Simulation summary

formula	space group	system	functional	remark	result
Ir2ZnSi	Cmcm, No. 63	Mössbauer signal from 193Ir nuclei	r²SCAN	-	Ir quadrupole splitting 1.10 mm/s; principal EFG component Vzz at the Ir site 7.03 ×10²¹ V/m²; electric field gradient asymmetry η at the iridium nucleus 0.28
Ni3RhPt2	P4/mmm, No. 123	-	r²SCAN	-	principal EFG component Vzz at the Pt site 7.41 ×10²¹ V/m²; electric field gradient asymmetry η at the platinum nucleus 0.00
anosovite-type tantalum(V) nitride	-	sulfur atom occupying a nitrogen lattice site (SN), at (0, 0.05, 0.12), Wyckoff 8f, μi from equilibrium with the crystal's decomposition phases	r²SCAN with HSE06 band edges	further charges may be stable	ΔEf(q = +1) with the Fermi energy at the VBM -0.47 eV
Pb3EuI8	R-3m, No. 166	-	r²SCAN+U	-	Curie point Tc 3.1 K; magnetic transition temperature from mean-field theory (MFT) 6.7 K; Curie–Weiss θ 6.7 K; spin-wave bandwidth 0.74 meV
Hf2Ni9Cu	P4/mmm, No. 123	-	r²SCAN + spin-orbit coupling	-	Hf orbital moment for magnetization along [110] -0.002 μB; Cu orbital moment for magnetization along [110] 0.002 μB
ZrTaCo2	P21/m	-	r²SCAN	The state that began with all its spins parallel has moments of quite other sizes, and lies 28 meV per spin above this order in r2SCAN, which is far less than in the model. So its spins don't follow the model, and none of these values can be relied on	Curie–Weiss θ -130 K; magnon velocity (minimum) 56 km s⁻¹
CrPd14Au	P4/mmm	-	r²SCAN	-	principal EFG component Vzz at the Cr site 0.68 ×10²¹ V/m²; Cr quadrupolar coupling constant CQ (absolute value) 2.46 MHz; highest ν_NQR(Cr) 1.23 MHz; principal EFG component Vzz at the Au site 2.51 ×10²¹ V/m²; electric field gradient asymmetry η at the gold nucleus 0.00
Ba2CmTiO6	Fm-3m, No. 225	-	HSE	-	calculated band gap 0.5 eV
half-Heusler TaPtGa	-	tantalum vacancy (VTa)	HSE	-	(+/0) level relative to the valence band maximum 0.64 eV; (+/0) level's depth below the conduction band minimum 0.99 eV; (0/−) level relative to the valence band maximum 0.74 eV; (0/−) level's depth below the conduction band minimum 0.89 eV; (−/2−) level relative to the valence band maximum 0.83 eV; (−/2−) level's depth below the conduction band minimum 0.80 eV
CrFe7Al4	P-3m1	-	r²SCAN + spin-orbit coupling	-	magnetic anisotropy energy density -0.36 MJ/m³; magnetic anisotropy energy (MAE) -0.041 meV per magnetic atom
La5O2NS4	C2/m, No. 12	-	r²SCAN + spin-orbit coupling	-	undoped Seebeck coefficient at 900 K -13 μV/K
RbGdSe2	R-3m, No. 166	-	r²SCAN + spin-orbit coupling	-	magnetic anisotropy energy density 0.14 MJ/m³; magnetic anisotropy energy (MAE) 0.11 meV per magnetic atom
Y6Ge3S14	P3, No. 143	-	HSE06 + spin-orbit coupling	-	undoped Seebeck coefficient at 900 K in the density-of-states scattering model -983 μV/K
Ge–In0.4375Al0.4375Ga0.125P heterointerface on a (110) Ge substrate	-	-	HSE06 + spin-orbit coupling	this method failed a lab check: barrier for electrons	CBM of In0.4375Al0.4375Ga0.125P relative to Ge 0.258 eV
Ba2CaPd3O6	Fmmm	at 300 K	r²SCAN	-	median heat-carrier speed in the most thermally conductive direction 1.7 km s⁻¹; median τ of heat-carrying phonons along the κ_max direction 3.2 ps
F-43m BN(100) on R-3m TlBiS2(01-12)	-	-	r²SCAN+rVV10 with HSE06 band edges	this method missed its lab check	CBM of BN relative to TlBiS2 1.94 eV
AgZn3GaS5	P1, No. 1	-	r²SCAN	-	polaronic hole mass 2.0 m_0
Sc deposited on CdZnTe2 (001)	-	-	r²SCAN	-	areal energy density of the interface -1.36 J/m^2
Nb2Co2GaBi	I-42d, No. 122	electrons in the conduction band	HSE06 + spin-orbit coupling	-	highest power factor normalised by the relaxation time at 300 K 12 ×10¹⁰ W/(m K² s); highest power factor normalised by the relaxation time at 600 K 30 ×10¹⁰ W/(m K² s); highest power factor normalised by the relaxation time at 900 K 54 ×10¹⁰ W/(m K² s)
Ca2TiMoO6	P-1	-	r²SCAN+U shifted to the HSE06 gap	-	RI at 589 nm 2.04
Ba4RhAu2	C2/m	-	r²SCAN	-	principal EFG component Vzz at the Rh site 3.24 ×10²¹ V/m²; electric field gradient asymmetry η at the rhodium nucleus 1; principal EFG component Vzz at the Au site -3.74 ×10²¹ V/m²; electric field gradient asymmetry η at the gold nucleus 0.46; Au quadrupolar coupling constant CQ (absolute value) 49.5 MHz; highest ν_NQR(Au) 25.6 MHz
Ba2Ag4AuZn3	P-4m2, No. 115	Mössbauer signal from 197Au nuclei	r²SCAN	-	Au quadrupole splitting 1.28 mm/s; principal EFG component Vzz at the Au site 12.1 ×10²¹ V/m²; electric field gradient asymmetry η at the gold nucleus 0.00
ordered TiNiIrGa0.5Al0.5	P-4m2, No. 115	-	r²SCAN	-	principal EFG component Vzz at the Ir site -9.02 ×10²¹ V/m²; electric field gradient asymmetry η at the iridium nucleus 0.27
FeOCl-type titanium nitride iodide	-	sulfur atom occupying a nitrogen lattice site (SN), μi fixed by the host's decomposition phases	r²SCAN+rVV10 with HSE06 band edges	further charges may be stable	ΔHf (EF = E_VBM + Eg/2) 0.87 eV
RuOCl2	Immm, No. 71	-	r²SCAN+rVV10 shifted to the HSE06 gap	-	optical absorption coefficient for vertical transitions at a wavelength of 589 nm 6.4 per μm
La2Ir2Au	Immm, No. 71	-	r²SCAN	-	Ir quadrupolar coupling constant CQ (absolute value) 628 MHz; highest ν_NQR(Ir) 328 MHz; principal EFG component Vzz at the Au site 39.6 ×10²¹ V/m²; electric field gradient asymmetry η at the gold nucleus 0.53; Au quadrupolar coupling constant CQ (absolute value) 524 MHz; highest ν_NQR(Au) 274 MHz
ordered Sn0.75Ge0.25O2	Immm, No. 71	germanium interstitial (Ge_i), at the chemical potential limit most favorable to the defect	r²SCAN with HSE06 band edges	further charges may be stable	ΔHf (EF = E_VBM + Eg/2) -0.74 eV
Zr2Ir2Ga	Immm	193Ir Mössbauer spectrum	r²SCAN	-	Ir quadrupole splitting 4.21 mm/s; principal EFG component Vzz at the Ir site 25.0 ×10²¹ V/m²; electric field gradient asymmetry η at the iridium nucleus 0.76
Fe0.68B0.2Zr0.12 amorphous alloy	-	-	r²SCAN	a learned potential made the glass; the density missed its lab check	mean coordination by solid-angle shells 12.005; mean bond length by solid-angle shells 2.556 Å
amorphous Fe62B26Nb12	-	-	r²SCAN	a learned potential made the glass; the density missed its lab check	Young's modulus 173.295 GPa; mean coordination by solid-angle shells 11.935; mean bond length by solid-angle shells 2.493 Å
Co4PtIn5	P4/mmm, No. 123	-	r²SCAN	-	principal EFG component Vzz at the Pt site 1.95 ×10²¹ V/m²; electric field gradient asymmetry η at the platinum nucleus 1
Y2Cu2O2TeSe	P4mm, No. 99	-	HSE06 + spin-orbit coupling	-	intrinsic Seebeck coefficient along the a axis at 900 K -65 μV/K